{"formula": "calcite-type gallium orthoborate", "sg": "R-3c", "case": "Ge substituting for B, 1 out of 8", "xc": "HSE03", "theoretical maximum gap around the Fermi energy [eV]": 3.646, "theoretical electronic gap between occupied and empty levels [eV]": 1.147, "net magnetic moment of the simulation cell (spin only) [μB]": 1, "largest local spin magnetic moment μ_spin [μB]": 0.132}